amorphous form of InGaZnO₄, O atom (bonded to 2 In and 1 Ga; 2.76 Å from the defect) at interstitial H (charge -1; as H on metal; nearest metals Zn at 1.7 Å, Ga at 1.9 Å, In at 3.0 Å, In at 3.3 Å and Zn at 3.4 Å) by DFT-r2SCAN (remark: such values missed their lab check; a learned potential made the glass; usually not the lowest form at this charge) => C_Q(¹⁷O) 5.14 MHz, η (EFG) 0.17